Computed values

We ran transition-state theory on optB88-vdW//r2SCAN+rVV10 on the reaction C3H7Si* → C3H7* + Si* at a full inhibitor layer of trichloro(propyl)silane (bound by Si(nPr)Cl3 → SiC3H7* + 3 Cl*; 1.3 per nm²) on bare W(110) (1.48 nm² cell) (remark: r2SCAN+rVV10 missed its lab check on layers' densities and losses; the products may lie far above their lowest places) and found that its lg(k_rev/s⁻¹), T = 250 °C is 11.2. When the reaction O-H* + Hf(NMe2)4 → O-Hf(NMe2)3* + HNMe2 (Hf(NMe2)4 = tetrakis(dimethylamido)hafnium) at a full inhibitor layer of acetic acid (bound by AcOH + OH* → C2H3O2* + H2O; 5.4 per nm²) on a-Al2O3 slab with 7.2 surface OH per nm² (at a gas pressure of 10 Pa, in a 1.11 nm² simulation cell) is calculated with transition-state theory on HSE06-D3(BJ)//r2SCAN+rVV10 (remark: not checked against measurements; a surface atom is drawn up, over an unknown barrier; one patch of a glass that a learned potential made; the reference layer relaxed to a lower form; the slab has a lower form; with estimated vibrations), the lg(k_rev/s⁻¹), T = 250 °C is 7.7.